DFT results

We ran r²SCAN+rVV10//rev-vdW-DF2 on *CH$_{3}$C(CH)CHC(CH$_{2}$)CH$_{3}$ → *CH$_{3}$C(C)CHC(CH$_{2}$)CH$_{3}$ + *H over Ru(0001) (remark: the same calculation in rev-vdW-DF2 missed its lab check) and found that its activation energy (E$_{a}$) relative to the adsorbed reactant state is 0.18 eV.